Compound  Space group  Functional  Remark  Result
α-Zn3V2O8  -  PBEsol+DMFT  -  largest persistent d-electron local moment in the paramagnet 0.081 μ_B; largest instantaneous d-shell magnetic moment 1.475 μ_B
Ni3TeO6-type ScSbMn2O6  -  PBEsol+DMFT  not the ground state  largest persistent d-electron local moment in the paramagnet 4.851 μ_B; largest instantaneous d-shell magnetic moment 4.866 μ_B
ZrRuAg2  #139  PBEsol+DMFT  -  largest persistent d-electron local moment in the paramagnet 0.112 μ_B; largest instantaneous d-shell magnetic moment 1.456 μ_B; quasi-particle mass in units of the bare band mass 1.114
MoTe3S8  #166  PBEsol+DMFT  -  largest persistent d-electron local moment in the paramagnet 1.230 μ_B; largest instantaneous d-shell magnetic moment 2.122 μ_B; quasi-particle mass in units of the bare band mass 2.037